First-principles data

C on Ga's site with added H near the interface of SiO2 on the polar faces of GaN (3.7 Å into the GaN from interface 1, the Ga face, (0001), of GaN against SiO2) was studied in HSE06 (remark: one site in one model; the passivant doesn't stay bonded at the defect; not checked against measurements), where its energy gained by binding H, relative to interstitial H 4.8 Å into GaN, for E_F at the GaN valence-band edge equals 1.44 eV and its binding energy (positive if bound) relative to interstitial H 4.8 Å into the GaN, Fermi level at mid-gap of GaN equals 1.80 eV.